A surface Ir atom (bonded to 9 Ir, and to O of the adsorbate; 0.1 Å above the adsorbate-free surface's top heavy atom) beside intact adsorbed EtCOOH on adsorbate-free Ir(111) (θ = 0.98 nm⁻²) was studied in r2SCAN+rVV10, where its shortest Ir–Ir bond equals 2.71 Å, its longest Ir–Ir bond length equals 2.74 Å and its r(Ir_surf–O_ads) equals 2.13 Å.